Calculations on the reaction O-H* + GeCl4 → O-GeCl3* + HCl on amorphous HfO$_{2}$ with 6.7 OH/nm² (1.19 nm² cell, gas at 10 Pa) with transition-state theory on HSE06-D3(BJ)//r2SCAN+rVV10 (remark: r2SCAN+rVV10 missed its lab check on sticking probabilities; a higher saddle may lie on the way; one patch of a glass that a learned potential made; the saddle may be that of another motion) yield an Arrhenius E$_{a}$ of the reaction from the adsorbed state at 250 °C of 0.45 eV, a log10 k$_{fwd}$ (k$_{fwd}$ in s⁻¹, adsorbed reactant) at 250 °C of 10.3 and a base-10 logarithm of the reactive sticking coefficient, 250 °C of 0.0.